First-principles data

CrTi3Se6 (space group R-3)
functional: DFT (r2SCAN)
plasma energy: 1.92 eV
square root of the mean-square Fermi velocity: 2.50 ×10⁵ m/s
ρ<sub>0λ</sub> product: 34.9 ×10⁻¹⁶ Ω m²
minimum plasma frequency: 0.90 eV
ħω_p (max): 2.26 eV
resistivity × MFP along the best axis: 25.5 ×10⁻¹⁶ Ω m²

cubic Ba<sub>2</sub>CeFeO<sub>6</sub> (space group Fm-3m)
functional: r2SCAN+U
shortest Fe–O distance: 1.97 Å
shortest Ce–O distance: 2.21 Å
shortest Ba–O distance: 2.96 Å

orthorhombic MgAlB<sub>4</sub> (space group Pbam)
functional: DFT (r2SCAN)
Al-3p N(E<sub>F</sub>) per eV per Al atom: 0.046
B-2p N(E<sub>F</sub>) per eV per B atom: 0.097

hexagonal ScMn<sub>6</sub>Sn<sub>6</sub> (space group P6/mmm), 119Sn Mössbauer spectrum
functional: DFT (r2SCAN)
⟨δ⟩ relative to CaSnO<sub>3</sub> or SnO<sub>2</sub>: 1.89 mm/s

monoclinic K<sub>2</sub>ThSeS<sub>2</sub> (space group C2/m)
functional: r2SCAN+rVV10
calculated SOC-corrected minimum direct gap: 3.16 eV

CuZn2(AsO4)2 (space group P-1)
functional: DFT (r2SCAN)
average Bader volume per Cu atom: 11.7 Å³
average Bader volume per Zn atom: 9.7 Å³
average Bader volume per As atom: 7.4 Å³
average Bader volume per O atom: 13.7 Å³

orthorhombic FrCuThS<sub>3</sub> (space group Cmcm)
functional: r2SCAN+rVV10
V<sub>zz</sub>(Fr): 15.5 ×10²¹ V/m²
EFG asymmetry (Fr): 0.95
V<sub>zz</sub>(Cu): -0.89 ×10²¹ V/m²
EFG asymmetry (Cu): 0.73
magnitude of the Cu quadrupole coupling constant: 4.73 MHz
maximum copper nuclear quadrupole resonance (NQR) frequency: 2.57 MHz

FeB2 (space group Pnma)
functional: r2SCAN shifted to the HSE06 gap
RI at 589 nm (along a): 5.16
index of refraction along b at a wavelength of 589 nm: 7.28
refractive index along the c axis at 589 nm: 8.05

Ruddlesden–Popper Sr<sub>4</sub>Cr<sub>3</sub>O<sub>10</sub>
functional: r2SCAN+U
average partial charge on strontium by Bader partitioning: 1.61 e
average partial charge on chromium by Bader partitioning: 2.07 e
average partial charge on oxygen by Bader partitioning: -1.26 e

monoclinic C<sub>6</sub>H<sub>10</sub>CoO<sub>6</sub> (space group C2/c)
functional: r2SCAN+U+rVV10
second-order elastic constant C<sub>44</sub>: 21.6 GPa
second-order elastic constant C<sub>55</sub>: 23.2 GPa
second-order elastic constant C<sub>66</sub>: 18.0 GPa
second-order elastic constant C<sub>15</sub>: 17.9 GPa
second-order elastic constant C<sub>25</sub>: -2.0 GPa
second-order elastic constant C<sub>35</sub>: 14.6 GPa

Y2AuAl6Si4 (space group R-3m)
functional: DFT (r2SCAN)
real part of the dielectric constant at a wavelength of 633 nm: 7.7
imaginary part of the dielectric function at 633 nm: 21

monoclinic CuZnV<sub>2</sub>O<sub>7</sub> (space group C2)
functional: DFT (r2SCAN)
Cu magnetic moment: 0.68 Bohr magnetons

Zn4ZrTiO8 (space group C2/m)
functional: DFT (r2SCAN)
average partial charge on zinc by Bader partitioning: 1.35 e
average partial charge on zirconium by Bader partitioning: 2.65 e
average partial charge on titanium by Bader partitioning: 2.34 e
average partial charge on oxygen by Bader partitioning: -1.30 e

tetragonal Ta<sub>4</sub>MoAs<sub>4</sub> (space group I4/m)
functional: DFT (r2SCAN)
average volume per atom: 18 Å³ per atom

TaPd3Au2 (space group Cmmm)
functional: DFT (r2SCAN)
average partial charge on tantalum by Bader partitioning: 1.68 e
average partial charge on palladium by Bader partitioning: -0.27 e
average partial charge on gold by Bader partitioning: -0.44 e

triclinic C<sub>8</sub>H<sub>12</sub>ClCu (space group P-1)
functional: r2SCAN+rVV10 shifted to the HSE06 gap
absorption threshold for vertical transitions at α = 1 μm⁻¹: 5.42 eV
calculated onset energy in excess of the band gap E<sub>g</sub>: 0.18 eV
absorption threshold for vertical transitions at α = 10 μm⁻¹: 5.64 eV
coefficient of direct absorption for 589 nm light: 0.00 per μm
ideal solar conversion efficiency of a 0.5 micron thick PV cell without phonon-assisted absorption: 0.0 %

cubic Pd<sub>4</sub>InSe<sub>8</sub> (space group F-43m)
functional: DFT (r2SCAN)
CIELAB lightness L*: 75
a* value: -6
CIE b*: 3
C*: 7

orthorhombic CaAg<sub>2</sub>HfF<sub>8</sub> (space group Pmmm)
functional: DFT (r2SCAN)
energy above the convex hull: 66 meV/atom
cohesive energy per atom: 4.87 eV atom⁻¹
density ρ: 5.87 g/cm^3
ΔE<sub>f</sub> with SOC: -3.102 eV atom⁻¹

tetragonal CsCu<sub>2</sub>F<sub>4</sub> (space group I4<sub>1</sub>/a)
functional: DFT (r2SCAN)
μ<sub>0M</sub>: 0.097 T
spin polarization ratio at the Fermi level: -100 %

trigonal LaPdAuSn (space group P-3m1)
functional: DFT (r2SCAN)
average partial charge on lanthanum by Bader partitioning: 1.64 e
average partial charge on palladium by Bader partitioning: -0.75 e
average partial charge on gold by Bader partitioning: -1.00 e
average partial charge on tin by Bader partitioning: 0.11 e

orthorhombic AgAsSe (space group Pnma)
functional: r2SCAN+rVV10
plasma energy: 0.97 eV
square root of the mean-square Fermi velocity: 3.41 ×10⁵ m/s
ρ<sub>0λ</sub> product: 190 ×10⁻¹⁶ Ω m²
minimum plasma frequency: 0.52 eV
ħω_p (max): 1.48 eV
resistivity × MFP along the best axis: 88.4 ×10⁻¹⁶ Ω m²

ilmenite NaSbO3 (space group R-3)
functional: DFT (r2SCAN)
shear modulus μ: 41.9 GPa
modulus of elasticity in tension: 108 GPa
Poisson's ratio (μ): 0.29
density ρ: 4.94 g/cm^3
bulk modulus of elasticity: 74.1 GPa
universal anisotropy index (5G_V/G<sub>R</sub> + K<sub>V</sub>/K<sub>R</sub> − 6): 1.9
experimental value: density = 4.82 g/cm³ (brizziite, specific gravity)

tetragonal Ca<sub>8</sub>Sb<sub>5</sub>P (space group I-4)
functional: r2SCAN+rVV10
formation energy per atom: -1.2 eV atom⁻¹

rhombohedral La<sub>4</sub>MgAl<sub>2</sub> (space group R-3m)
functional: DFT (r2SCAN)
average Bader volume per La atom: 30.0 Å³
average Bader volume per Mg atom: 17.8 Å³
average Bader volume per Al atom: 39.5 Å³

orthorhombic Ba<sub>2</sub>NbOS<sub>3</sub> (space group Immm)
functional: DFT (r2SCAN)
magnitude of the Nb quadrupole coupling constant: 55.7 MHz
maximum niobium nuclear quadrupole resonance (NQR) frequency: 9.24 MHz
V<sub>zz</sub>(O): -0.51 ×10²¹ V/m²
EFG asymmetry (O): 0.85
magnitude of the O quadrupole coupling constant: 0.319 MHz
maximum oxygen nuclear quadrupole resonance (NQR) frequency: 0.086 MHz

rhombohedral RbGaAl<sub>2</sub>Br<sub>8</sub> (space group R-3)
functional: r2SCAN+rVV10
average Bader volume per Rb atom: 30.8 Å³
average Bader volume per Ga atom: 24.7 Å³
average Bader volume per Al atom: 5.3 Å³
average Bader volume per Br atom: 40.7 Å³

FeCo3 (space group C2/m)
functional: DFT (r2SCAN)
remark: metallic, and in good metals electrons carry most of the heat
bulk modulus divided by modulus of rigidity: 1.78
longitudinal elastic wave velocity (v<sub>l</sub>): 6.38 km/s
transverse sound velocity: 3.62 km/s
v<sub>m</sub>: 4.02 km/s
θ<sub>Debye</sub>: 535 K
minimum lattice thermal conductivity κ<sub>min</sub>: 1.5 W/mK

Ba3YRhO6 (space group R-3c)
functional: DFT (r2SCAN)
bulk modulus: 109 GPa

PdAg3Zn4 (space group Pmna)
functional: DFT (r2SCAN)
V<sub>zz</sub>(Pd): -2.96 ×10²¹ V/m²
EFG asymmetry (Pd): 0.67
magnitude of the Pd quadrupole coupling constant: 47.2 MHz
maximum palladium nuclear quadrupole resonance (NQR) frequency: 13.2 MHz

Sc2Pd4Al3 (space group Cmce)
functional: DFT (r2SCAN)
formation energy per atom: -0.9 eV atom⁻¹

triclinic AgSBr<sub>3</sub> (space group P-1)
functional: r2SCAN+rVV10
DOS at E<sub>F</sub>: 0.28 per eV per atom

RhPt3In2 (space group Pmc21)
functional: DFT (r2SCAN)
volume-normalised absorption cross-section of a small spherical particle in water over 400–700 nm: 17 μm²/μm³
volume-normalised absorption cross-section of a small spherical particle in water over 700–1350 nm: 3.7 μm²/μm³